Calculated properties

- Mo2S2SeTe [P3m1], neutral S-on-Se antisite, 24-atom cell, from the pure elements: SevenNet-l3i5 (machine-learned potential) (remark: doubtful: it includes the strain energy of another functional's geometry) defect formation energy -0.27 eV
- Ge5C [No. 119], neutral H in an interstitial position (H_i), Ge-rich case, periodic cell with 30 atoms: PW91 (remark: doubtful: it includes the strain energy of another functional's geometry) defect formation energy -0.31 eV
- BiSb3Se3Te3 [No. 1], neutral vacant Te site (Va_Te) (next to 1 Bi and 2 Sb), 30-atom host supercell, chemical potentials taken from the elemental phases: MACE-MPA-0+D3(BJ) (machine-learned potential) defect formation energy 1.14 eV
- ordered Hf0.75Zr0.25S1.25Se0.75 [No. 6], neutral vacant S site (Va_S) (site 4 of 5), 36-atom host supercell, chemical potentials taken from the elemental phases: r²SCAN+D3(BJ) defect formation energy 4.12 eV
- TiSn2S4Se2 [No. 164], neutral vacant Ti site (Va_Ti), 36-atom host supercell, chemical potentials taken from the elemental phases: PET-OMat-S+D3(BJ) (machine-learned potential) defect formation energy 7.17 eV
- TaW6Mo [R-3m], neutral Mo vacancy, 32-atom cell, from the pure elements: DFT (r2SCAN) defect formation energy 4.25 eV
- ordered Hf0.8Zr0.2C [No. 166], neutral vacant C site (Va_C) (site 2 of 3), 30-atom host supercell, chemical potentials taken from the elemental phases: PET-MAD-S 1.6 (machine-learned potential) defect formation energy 1.16 eV
- Re24Ti5 [No. 217], neutral Re on the Ti site (Re_Ti) (next to 12 Re and 4 Ti), Re-rich case, periodic cell with 29 atoms: DFT (PBEsol) defect formation energy 0.46 eV
- In4NP2As [No. 160], neutral P on the N site (P_N), 32-atom host supercell, chemical potentials taken from the elemental phases: SevenNet-0 (machine-learned potential) defect formation energy -1.65 eV
- TlInN2 [No. 156], neutral N interstitial (N_i), 32-atom host supercell, chemical potentials taken from the elemental phases: DFT (PBEsol) defect formation energy 3.02 eV
- ordered In0.25Ga0.375Al0.375N [No. 6], neutral Al on the Ga site (Al_Ga) (site 1 of 3), 32-atom host supercell, chemical potentials taken from the elemental phases: PBE+D3(BJ) (remark: doubtful: it includes the strain energy of another functional's geometry) defect formation energy -1.77 eV
- alpha-Ga2O3 [R-3c], neutral Ga vacancy, 40-atom cell, Ga-rich: DFT (PBEsol) defect formation energy 9.31 eV
- Cr3Si-type trimolybdenum silicide, neutral vacant Si site (Va_Si), Si-rich case, periodic cell with 32 atoms: DFT (LDA) defect formation energy 3.69 eV
- B2AsSb [R3m], neutral B vacancy (next to 3 As and 1 Sb), 28-atom cell, from the pure elements: PET-OMat-S (machine-learned potential) defect formation energy 1.12 eV
- Si3GeSn2 [P3m1], neutral Si-on-Ge antisite, 24-atom cell, from the pure elements: DFT (LDA) (remark: doubtful: it includes the strain energy of another functional's geometry) defect formation energy 0.16 eV
- MgZnGe2O6 [Pmc21], neutral Zn vacancy, 40-atom cell, from the pure elements: PET-OMat-S (machine-learned potential) defect formation energy 5.17 eV